C vacancy with added 3 H near the interface of SiO2 on the polar faces of 4H-SiC, 3.8 Å into the 4H-SiC from interface 1, the Si face, (0001), of 4H-SiC against SiO2 by HISS (remark: one site in one model; not checked against measurements) => binding energy (positive if bound) relative to 3 free H atoms (Fermi level at the CBM of 4H-SiC) 6.84 eV